Relaxed structures from a DFT study of Mg on C's site next to Sn on C's site in C (Fd-3m)

They can include metastable forms and reference structures, such as a clean host or a free molecule. Learned potentials proposed many of the starting structures, and made any amorphous part.

A periodic cell (C254MgSn, charge +1, net moment 1 μB), relaxed in HSE06:
256
Lattice="-7.0907 7.0907 7.0907 7.0907 -7.0907 7.0907 7.0907 7.0907 -7.0907" pbc="T T T"
C 6.202 6.198 -6.196
C 7.093 5.315 -5.314
C 5.317 7.09 -5.313
C 6.204 4.43 -4.431
C 4.432 6.205 -4.431
C 7.086 3.545 -3.545
C 5.319 5.317 -3.549
C 3.551 7.098 -3.547
C 2.67 2.667 -2.659
C 4.434 4.427 -2.668
C 7.962 4.438 -2.654
C 2.671 6.215 -2.665
C 6.202 6.205 -2.665
C 4.434 7.979 -2.664
C 2.66 9.749 -2.66
C 9.684 2.684 -2.599
C 3.549 1.773 -1.772
C 7.08 1.773 -1.77
C 5.317 3.538 -1.781
C 1.795 3.566 -1.77
C 3.551 5.311 -1.789
C 7.083 5.318 -1.778
C 5.317 7.086 -1.785
C 3.544 8.861 -1.78
C 1.775 10.632 -1.771
C 10.557 1.776 -1.719
C 8.818 3.555 -1.736
C 2.666 0.889 -0.88
C 6.199 0.888 -0.887
C 4.432 2.657 -0.888
C 7.95 2.659 -0.866
C 2.669 4.437 -0.887
C 6.199 4.417 -0.899
C 0.888 6.216 -0.884
C 4.431 6.181 -0.917
C 2.653 7.971 -0.904
C 6.207 7.972 -0.903
C 4.432 9.747 -0.896
C 9.703 0.884 -0.844
C 0.931 2.696 -0.839
C 3.538 7.048 -0.052
C 0.003 -0.004 0.014
C 3.548 -0.001 0.003
C 7.086 0.008 -0.001
C 10.615 -0.003 0.024
C 1.792 1.778 0.021
C 5.314 1.772 0
C 8.836 1.775 0.024
C 3.548 3.543 0
C 7.076 3.538 0.004
C 0.002 3.567 0.025
C 1.769 5.315 -0.003
C 5.317 5.291 -0.03
C 7.097 7.082 -0.023
C 1.755 8.859 -0.019
C 5.316 8.857 -0.027
C 0.002 10.632 0.004
C 3.554 10.624 0.003
C 6.205 6.159 0.836
C 4.405 7.91 0.81
C 2.663 -0.89 0.891
C 6.207 -0.871 0.882
C 9.743 -0.886 0.898
C 0.892 0.889 0.895
C 4.432 0.888 0.888
C 7.965 0.891 0.899
C 11.514 0.886 0.899
C -0.887 2.668 0.9
C 2.668 2.659 0.897
C 6.196 2.656 0.89
C 9.744 2.659 0.895
C 0.885 4.438 0.899
C 4.431 4.423 0.88
C 7.976 4.42 0.881
C -0.892 6.218 0.901
C 2.649 6.189 0.875
C 0.871 7.973 0.881
C -0.887 9.75 0.888
C 2.648 9.724 0.872
C 0.892 11.517 0.892
C 3.433 8.694 1.639
C 5.322 7.031 1.688
C 3.554 -1.775 1.785
C 10.637 -1.773 1.776
C 7.124 -1.727 1.764
C 1.775 -0.001 1.777
C 5.318 0.007 1.773
C 8.866 0.013 1.779
C 0 1.774 1.778
C 3.549 1.773 1.777
C 7.083 1.774 1.779
C 10.633 1.776 1.78
C -1.777 3.548 1.78
C 1.772 3.543 1.776
C 5.313 3.538 1.77
C 8.863 3.542 1.775
C -0.014 5.314 1.78
C 3.538 5.307 1.765
C 7.093 5.293 1.751
C -1.774 7.099 1.78
C 1.727 7.054 1.764
C -0.005 8.863 1.773
C -1.772 10.632 1.777
C 1.782 10.625 1.784
C 6.284 7.884 2.426
C 6.256 -2.595 2.647
C 4.424 6.19 2.648
C 8.021 6.157 2.622
C 2.593 7.917 2.634
C 9.756 -2.654 2.659
C 2.648 -2.644 2.685
C 0.879 -0.879 2.662
C 4.432 -0.876 2.662
C 7.994 -0.861 2.661
C -0.888 0.888 2.66
C 2.66 0.888 2.66
C 6.202 0.891 2.662
C 9.752 0.893 2.662
C -2.659 2.658 2.662
C 0.885 2.658 2.66
C 4.431 2.657 2.66
C 7.975 2.658 2.66
C -0.895 4.429 2.662
C 2.653 4.424 2.659
C 6.204 4.419 2.651
C -2.659 6.206 2.661
C 0.86 6.185 2.659
C -0.891 7.98 2.662
C -2.658 9.749 2.66
C 0.88 9.748 2.661
Sn 4.703 9.467 2.942
C 1.755 -1.753 3.55
C 8.887 -1.746 3.545
C -0.004 0.004 3.543
C 3.544 0.007 3.548
C 7.092 0.011 3.547
C -1.774 1.773 3.544
C 1.772 1.772 3.543
C 5.317 1.775 3.546
C 8.863 1.775 3.546
C -3.542 3.541 3.546
C -0.008 3.539 3.544
C 3.542 3.539 3.542
C 7.09 3.541 3.545
C -1.776 5.318 3.547
C 1.746 5.294 3.544
C 5.306 5.295 3.534
C 3.466 7.037 3.543
C 7.167 7.01 3.452
C -3.542 7.091 3.545
C -0.01 7.088 3.546
C -1.774 8.864 3.545
C 1.753 8.863 3.546
C -3.54 10.638 3.541
C 7.143 -3.467 3.552
C 5.316 -1.746 3.552
C 3.433 -3.411 3.715
C 8.017 -2.612 4.434
C 2.653 -0.869 4.438
C 6.207 -0.87 4.437
C 0.885 0.888 4.426
C 4.434 0.892 4.43
C 7.975 0.892 4.43
C -0.889 2.656 4.427
C 2.661 2.656 4.425
C 6.202 2.658 4.43
C -2.659 4.43 4.43
C 0.874 4.419 4.427
C 4.423 4.419 4.432
C 7.983 4.423 4.43
C 6.197 6.142 4.423
C -4.424 6.198 4.43
C -0.892 6.206 4.43
C 2.612 6.162 4.434
C -2.659 7.979 4.43
C 0.873 7.974 4.435
C -0.891 9.747 4.429
C 6.284 -4.199 4.525
C 4.405 -2.583 4.499
C 4.192 7.887 4.522
C 7.097 -1.749 5.327
C 1.771 0.008 5.314
C 5.317 0.013 5.323
C 8.862 0.004 5.31
C 0.002 1.772 5.307
C 3.551 1.775 5.311
C 7.086 1.776 5.315
C -1.773 3.545 5.311
C 1.775 3.539 5.305
C 5.317 3.541 5.319
C -3.542 5.315 5.319
C -0.005 5.319 5.311
C 3.524 5.295 5.321
C 7.094 5.304 5.322
C -5.305 7.087 5.322
C -1.775 7.094 5.315
C 1.751 7.084 5.325
C 7.166 -5.224 5.399
C 5.322 -3.461 5.378
C 3.538 -1.721 5.361
C 5.228 7.015 5.394
C 4.424 -4.421 6.219
C 2.649 -2.647 6.22
C 6.205 -2.609 6.25
C 0.888 -0.888 6.193
C 4.431 -0.856 6.228
C 2.671 0.892 6.194
C 6.202 0.893 6.204
C 0.904 2.657 6.179
C 4.432 2.658 6.204
C 7.97 2.656 6.197
C -4.428 4.427 6.208
C -0.883 4.437 6.189
C 2.652 4.42 6.205
C 6.202 4.423 6.211
C -6.205 6.205 6.204
C -2.658 6.212 6.197
C 0.875 6.202 6.207
C 4.394 6.16 6.249
C 6.197 -6.195 6.267
C 0.033 3.555 7.046
C 5.306 -5.306 7.114
C 3.538 -3.537 7.102
C 1.769 -1.77 7.094
C 5.317 -1.743 7.118
C 3.551 0.016 7.098
C 7.083 0.006 7.091
C 1.796 1.774 7.064
C 5.319 1.777 7.092
C 3.546 3.542 7.091
C -5.314 5.314 7.095
C -1.768 5.338 7.071
C 1.774 5.321 7.089
C 5.314 5.299 7.11
C 0.926 0.884 7.93
C -0.835 2.671 7.913
C 4.431 -2.652 7.986
C 2.669 -0.885 7.972
C 4.434 0.896 7.982
C 2.665 2.659 7.972
C -2.642 4.443 7.966
C 0.897 4.44 7.969
C 4.431 4.422 7.987
C -1.602 3.681 8.728
C 1.795 -0.003 8.843
C 0.052 1.766 8.785
C 3.548 -1.772 8.866
C 3.551 1.777 8.862
C 1.78 3.551 8.858
C 2.668 -2.669 9.75
C 2.67 0.886 9.742
C 0.895 2.666 9.743
C 1.792 -1.793 10.631
C 1.793 1.784 10.625
Mg -1.078 1.088 11.322
C 0.948 0.894 11.515

A periodic cell (C254MgSn), relaxed in HSE06:
256
Lattice="-7.0907 7.0907 7.0907 7.0907 -7.0907 7.0907 7.0907 7.0907 -7.0907" pbc="T T T"
C 6.202 6.198 -6.197
C 7.092 5.315 -5.314
C 5.317 7.091 -5.314
C 6.203 4.43 -4.431
C 4.433 6.206 -4.431
C 7.085 3.545 -3.544
C 5.318 5.317 -3.549
C 3.552 7.099 -3.546
C 2.67 2.667 -2.659
C 4.433 4.427 -2.668
C 7.961 4.437 -2.653
C 2.672 6.217 -2.665
C 6.202 6.205 -2.665
C 4.434 7.979 -2.663
C 2.66 9.749 -2.659
C 9.678 2.686 -2.594
C 3.548 1.773 -1.773
C 7.079 1.772 -1.769
C 5.316 3.538 -1.781
C 1.795 3.566 -1.77
C 3.552 5.312 -1.788
C 7.083 5.318 -1.778
C 5.318 7.087 -1.784
C 3.545 8.862 -1.778
C 1.775 10.632 -1.771
C 10.554 1.766 -1.717
C 8.813 3.551 -1.732
C 2.666 0.888 -0.88
C 6.198 0.888 -0.887
C 4.432 2.657 -0.887
C 7.947 2.659 -0.863
C 2.669 4.436 -0.888
C 6.198 4.418 -0.898
C 0.887 6.215 -0.885
C 4.431 6.181 -0.916
C 2.653 7.971 -0.902
C 9.701 0.887 -0.843
C 0.93 2.693 -0.842
C 0.002 -0.003 0.012
C 3.548 -0.002 0.003
C 7.085 0.007 0
C 10.615 -0.003 0.023
C 1.791 1.778 0.02
C 5.314 1.771 0.001
C 8.834 1.773 0.027
C 3.548 3.543 0
C 7.074 3.538 0.006
C 0.002 3.566 0.023
C 1.769 5.315 -0.003
C 5.317 5.292 -0.029
C 3.539 7.05 -0.049
C 1.754 8.861 -0.018
C 0.001 10.632 0.003
C 6.203 6.161 0.838
C 4.404 7.912 0.816
C 2.664 -0.892 0.892
C 6.209 -0.871 0.881
C 9.744 -0.885 0.897
C 0.892 0.888 0.894
C 4.431 0.887 0.888
C 7.964 0.892 0.9
C 11.514 0.887 0.898
C -0.887 2.667 0.898
C 2.668 2.659 0.896
C 6.195 2.657 0.891
C 9.743 2.659 0.894
C 0.884 4.436 0.897
C 4.431 4.424 0.88
C 7.975 4.421 0.882
C -0.893 6.217 0.9
C 2.648 6.189 0.876
C 0.87 7.971 0.881
C -0.888 9.749 0.888
C 2.646 9.721 0.874
C 0.892 11.517 0.892
C 3.42 8.687 1.649
C 5.324 7.035 1.691
C 3.556 -1.781 1.784
C 10.638 -1.773 1.776
C 7.13 -1.724 1.767
C 1.775 -0.002 1.776
C 5.318 0.005 1.773
C 8.868 0.016 1.78
C -0.001 1.773 1.776
C 3.549 1.772 1.777
C 7.082 1.774 1.78
C 10.633 1.777 1.779
C -1.778 3.547 1.779
C 1.772 3.543 1.776
C 5.313 3.539 1.771
C 8.863 3.542 1.775
C -0.016 5.312 1.78
C 3.538 5.308 1.766
C 7.092 5.295 1.752
C -1.775 7.099 1.78
C 1.723 7.05 1.767
C -0.006 8.862 1.773
C -1.773 10.632 1.777
C 1.78 10.624 1.784
C 6.268 -2.588 2.632
C 2.587 7.912 2.632
C 9.757 -2.653 2.659
C 2.646 -2.646 2.688
C 0.878 -0.878 2.662
C 4.433 -0.88 2.661
C 7.999 -0.857 2.659
C -0.889 0.888 2.66
C 2.66 0.887 2.659
C 6.201 0.891 2.662
C 9.754 0.895 2.662
C -2.659 2.658 2.661
C 0.884 2.657 2.66
C 4.431 2.657 2.66
C 7.975 2.658 2.661
C -0.896 4.427 2.662
C 2.652 4.424 2.659
C 6.203 4.42 2.651
C -2.659 6.206 2.661
C 0.856 6.181 2.659
C 4.423 6.193 2.651
C -0.892 7.979 2.662
C -2.658 9.749 2.66
C 0.879 9.747 2.661
C 1.754 -1.755 3.548
C 5.319 -1.751 3.547
C 8.889 -1.744 3.545
C -0.005 0.004 3.542
C 3.545 0.005 3.546
C 7.094 0.011 3.546
C -1.774 1.773 3.544
C 1.772 1.771 3.542
C 5.317 1.774 3.545
C 8.863 1.776 3.547
C -3.542 3.541 3.546
C -0.009 3.538 3.544
C 3.543 3.539 3.541
C 7.09 3.542 3.545
C -1.777 5.317 3.547
C 1.743 5.292 3.545
C 5.306 5.298 3.534
C -3.542 7.091 3.545
C -0.012 7.087 3.546
C -1.775 8.864 3.545
C 1.75 8.861 3.547
C -3.54 10.638 3.541
C 7.146 -3.464 3.552
C 3.463 7.035 3.552
C 3.42 -3.421 3.721
C 8.019 -2.611 4.431
C 2.653 -0.871 4.437
C 6.207 -0.872 4.435
C 0.885 0.888 4.426
C 4.434 0.891 4.429
C 7.975 0.892 4.43
C -0.889 2.656 4.427
C 2.663 2.657 4.423
C 6.202 2.658 4.43
C -2.659 4.43 4.431
C 0.873 4.418 4.426
C 4.423 4.42 4.432
C 7.982 4.424 4.43
C 6.195 6.148 4.423
C -4.425 6.198 4.43
C -0.893 6.205 4.43
C 2.61 6.161 4.431
C -2.659 7.979 4.43
C 0.871 7.973 4.435
C -0.891 9.747 4.429
C 6.291 -4.198 4.519
C 4.404 -2.588 4.497
C 4.197 7.889 4.519
C 7.098 -1.75 5.326
C 1.772 0.007 5.313
C 5.318 0.011 5.322
C 8.863 0.005 5.311
C 0.003 1.772 5.307
C 3.552 1.774 5.31
C 7.086 1.776 5.314
C -1.772 3.545 5.313
C 1.778 3.538 5.302
C 5.317 3.542 5.318
C -3.542 5.315 5.32
C -0.006 5.318 5.311
C 3.524 5.295 5.321
C 7.093 5.306 5.321
C -5.307 7.088 5.321
C -1.777 7.095 5.314
C 1.749 7.083 5.326
C 7.164 -5.224 5.392
C 5.324 -3.464 5.374
C 3.539 -1.724 5.358
C 5.223 7.017 5.392
C 4.423 -4.424 6.216
C 2.648 -2.649 6.22
C 6.203 -2.611 6.248
C 0.887 -0.888 6.194
C 4.431 -0.857 6.227
C -0.884 0.883 6.19
C 2.672 0.892 6.192
C 6.202 0.892 6.204
C -2.658 2.657 6.198
C 0.909 2.659 6.175
C 4.433 2.658 6.203
C 7.968 2.656 6.197
C -4.427 4.426 6.21
C -0.881 4.437 6.189
C 2.654 4.421 6.203
C 6.202 4.424 6.21
C -2.657 6.212 6.197
C 0.875 6.203 6.206
C 4.397 6.16 6.249
C 6.195 -6.196 6.261
C 0.04 3.551 7.042
C 5.306 -5.307 7.111
C 3.538 -3.539 7.101
C 1.769 -1.77 7.094
C 5.317 -1.744 7.117
C 0.007 -0.008 7.068
C 3.552 0.016 7.097
C 7.083 0.005 7.091
C -1.771 1.771 7.069
C 1.798 1.773 7.062
C 5.318 1.776 7.091
C -3.535 3.534 7.099
C 3.547 3.542 7.091
C -5.314 5.314 7.095
C -1.771 5.336 7.073
C 1.775 5.321 7.088
C 5.312 5.298 7.11
C 0.929 0.887 7.929
C -0.822 2.686 7.906
C 4.431 -2.653 7.985
C 2.669 -0.885 7.973
C 4.433 0.895 7.982
C 2.666 2.659 7.971
C -2.631 4.444 7.964
C 0.901 4.442 7.967
C 4.431 4.422 7.987
C -1.597 3.669 8.739
C 1.795 -0.003 8.843
C 0.055 1.766 8.782
C 3.548 -1.773 8.866
C 3.551 1.777 8.862
C 1.782 3.552 8.857
C -0.8 0.799 9.516
C 0.93 -0.931 9.716
C 2.67 0.887 9.742
C 0.897 2.667 9.742
C 2.668 -2.669 9.75
Sn -2.4 2.399 10.01
C 0.073 -0.074 10.542
C 1.791 -1.792 10.631
C 1.792 1.784 10.625
Mg -1.101 1.1 11.309
C 0.942 0.895 11.514
C 0.885 -0.886 13.295

A periodic cell (C254MgSn, charge -1, net moment 1 μB), relaxed in r2SCAN:
256
Lattice="-7.1201 7.1201 7.1201 7.1201 -7.1201 7.1201 7.1201 7.1201 -7.1201" pbc="T T T"
C 7.127 7.082 -7.077
C 6.233 6.206 -6.205
C 7.12 5.328 -5.324
C 5.341 7.117 -5.334
C 6.228 4.444 -4.442
C 4.45 6.232 -4.448
C 7.997 6.241 -4.441
C 3.561 3.561 -3.561
C 7.113 3.56 -3.555
C 5.338 5.339 -3.56
C 3.566 7.128 -3.561
C 2.674 2.675 -2.667
C 4.448 4.446 -2.677
C 7.991 4.459 -2.661
C 2.679 6.242 -2.677
C 6.225 6.233 -2.673
C 4.452 8.013 -2.674
C 2.673 9.79 -2.671
C 9.722 2.705 -2.61
C 3.564 1.78 -1.777
C 7.11 1.784 -1.778
C 1.785 3.567 -1.781
C 5.337 3.556 -1.786
C 3.562 5.333 -1.794
C 7.11 5.343 -1.782
C 5.338 7.118 -1.789
C 3.56 8.9 -1.785
C 1.784 10.676 -1.778
C 10.615 1.773 -1.735
C 8.851 3.568 -1.739
C 2.689 0.885 -0.876
C 6.227 0.899 -0.896
C 9.752 0.896 -0.855
C 4.45 2.671 -0.891
C 7.982 2.675 -0.868
C 2.67 4.449 -0.894
C 6.222 4.44 -0.899
C 4.446 6.208 -0.917
C 2.665 8.005 -0.904
C 0.9 13.331 -0.879
C 0.935 2.671 -0.844
C 3.57 0 0.005
C 7.117 0.019 -0.009
C 10.668 0 0.017
C 1.818 1.788 0.039
C 5.338 1.784 -0.001
C 8.877 1.784 0.022
C -0.002 3.567 0.005
C 3.562 3.558 0.001
C 7.105 3.557 0.007
C 1.774 5.335 -0.005
C 5.339 5.318 -0.024
C 3.556 7.082 -0.045
C 1.763 8.9 -0.016
C 0.002 10.676 0.005
C 1.789 12.447 0.01
C 4.423 7.948 0.827
C 2.677 -0.894 0.898
C 6.238 -0.856 0.87
C 9.79 -0.885 0.897
C 0.903 0.885 0.91
C 4.454 0.897 0.892
C 8.002 0.902 0.899
C 11.572 0.891 0.894
C -0.888 2.675 0.894
C 2.69 2.669 0.911
C 6.222 2.672 0.895
C 9.788 2.674 0.894
C 0.885 4.449 0.891
C 4.449 4.444 0.885
C 8.008 4.444 0.889
C -0.897 6.242 0.9
C 2.659 6.213 0.879
C 6.227 6.193 0.85
C 0.875 8.005 0.886
C -0.892 9.79 0.894
C 2.661 9.763 0.882
C 0.897 11.56 0.901
C 5.35 7.071 1.715
C 3.439 8.727 1.66
C 3.569 -1.778 1.789
C 10.681 -1.779 1.784
C 7.158 -1.705 1.752
C 1.784 0 1.791
C 5.342 0.017 1.776
C 8.909 0.021 1.784
C 0.002 1.78 1.785
C 3.57 1.785 1.791
C 7.115 1.786 1.785
C 10.684 1.785 1.782
C -1.782 3.561 1.782
C 1.78 3.558 1.783
C 5.337 3.557 1.78
C 8.902 3.559 1.781
C -0.015 5.333 1.782
C 3.554 5.332 1.775
C 7.123 5.321 1.765
C -1.782 7.128 1.786
C 1.734 7.082 1.777
C -0.006 8.9 1.781
C -1.782 10.676 1.787
C 1.785 10.671 1.794
C 6.311 7.921 2.474
C 6.293 -2.558 2.601
C 2.607 7.948 2.644
C 9.793 -2.663 2.671
C 2.645 -2.644 2.7
C 4.447 -0.867 2.668
C 8.032 -0.853 2.663
C -0.893 0.893 2.672
C 2.672 0.897 2.675
C 6.23 0.901 2.672
C 9.798 0.902 2.669
C -2.668 2.671 2.669
C 0.888 2.671 2.671
C 4.454 2.671 2.675
C 8.011 2.672 2.671
C -0.897 4.446 2.669
C 2.664 4.444 2.669
C 6.23 4.441 2.665
C -2.669 6.232 2.671
C 0.863 6.208 2.667
C 4.444 6.219 2.664
C 8.046 6.192 2.651
C -0.895 8.013 2.672
C -2.672 9.791 2.673
C 0.883 9.789 2.674
C 7.14 -3.434 3.536
C 7.176 7.048 3.488
C 8.919 -1.752 3.559
C 1.751 -1.75 3.564
C 5.33 -1.732 3.55
C -0.008 0.008 3.559
C 3.555 0.017 3.563
C 7.124 0.017 3.558
C -1.781 1.782 3.558
C 1.779 1.784 3.559
C 5.342 1.787 3.563
C 8.903 1.786 3.56
C -3.554 3.556 3.559
C -0.007 3.555 3.558
C 3.559 3.557 3.558
C 7.122 3.558 3.56
C -1.781 5.339 3.559
C 1.755 5.318 3.56
C 5.331 5.323 3.552
C -3.555 7.117 3.562
C -0.01 7.118 3.559
C 3.495 7.071 3.571
C -1.783 8.902 3.56
C 1.76 8.901 3.562
C 3.412 -3.41 3.729
C 6.131 -4.053 4.352
C 8.035 -2.625 4.445
C 6.228 -0.868 4.449
C 0.883 0.899 4.447
C 8.01 0.898 4.448
C -0.892 2.669 4.446
C 2.674 2.672 4.443
C -2.663 4.444 4.449
C 0.88 4.44 4.443
C -0.893 6.233 4.446
C 2.629 6.193 4.447
C 6.221 6.187 4.442
C -2.669 8.014 4.448
C -0.895 9.789 4.449
C 4.38 -2.558 4.513
C 2.65 -0.856 4.459
C 4.451 0.901 4.45
C 6.23 2.671 4.451
C 4.444 4.441 4.451
C 8.017 4.442 4.45
C -4.425 6.206 4.454
C 4.254 7.92 4.532
C 0.879 8.01 4.452
C 7.123 -1.754 5.344
C 1.771 0.019 5.338
C 5.338 0.017 5.344
C 8.899 0.007 5.333
C 0.001 1.784 5.33
C 3.565 1.786 5.335
C 7.117 1.785 5.338
C -1.776 3.56 5.334
C 1.786 3.557 5.326
C 5.34 3.558 5.342
C -3.545 5.328 5.34
C -0.003 5.343 5.331
C 3.545 5.321 5.344
C 7.124 5.327 5.345
C -5.298 7.082 5.348
C -1.782 7.128 5.332
C 1.763 7.117 5.345
C 5.315 -3.434 5.36
C 3.531 -1.705 5.378
C 5.267 7.048 5.397
C 7.326 -5.461 5.546
C 4.451 -4.439 6.227
C 2.655 -2.652 6.246
C 0.887 -0.886 6.224
C 8.008 -0.879 6.229
C -0.889 0.89 6.219
C 2.678 0.902 6.223
C 6.227 0.898 6.231
C -2.666 2.668 6.224
C 0.912 2.675 6.203
C 4.45 2.672 6.232
C 8.004 2.667 6.224
C -4.44 4.44 6.237
C 2.668 4.444 6.228
C 6.229 4.442 6.238
C -0.882 4.459 6.212
C -2.661 6.241 6.218
C 0.883 6.234 6.228
C 6.27 -6.262 6.313
C 6.225 -2.625 6.256
C 4.442 -0.853 6.253
C 4.43 6.192 6.267
C 5.349 -5.334 7.128
C 3.558 -3.553 7.124
C 1.774 -1.774 7.127
C 5.339 -1.752 7.139
C 0.004 -0.003 7.104
C 3.563 0.021 7.13
C 7.113 0.007 7.12
C -1.779 1.781 7.101
C 1.801 1.784 7.098
C 5.339 1.786 7.123
C -3.546 3.551 7.126
C 0.04 3.568 7.072
C 3.56 3.559 7.123
C 1.786 5.346 7.115
C 5.337 5.319 7.142
C -1.777 5.37 7.092
C -0.831 2.705 7.943
C 4.45 -2.663 8.014
C 2.676 -0.885 8.011
C 0.924 0.896 7.972
C 4.448 0.902 8.019
C 2.673 2.674 8.009
C 4.449 4.441 8.021
C -2.64 4.476 7.986
C 0.906 4.468 7.996
C 0.044 1.773 8.836
C -1.612 3.71 8.753
C 3.563 -1.779 8.901
C 1.796 0 8.889
C 3.561 1.785 8.905
C 1.783 3.567 8.899
C 2.68 -2.679 9.79
C 2.673 0.891 9.792
C 0.886 2.681 9.792
Sn -2.415 2.444 10.046
C 1.802 -1.801 10.678
C 1.788 1.786 10.69
Mg -1.047 1.243 11.414
C 0.972 0.858 11.611
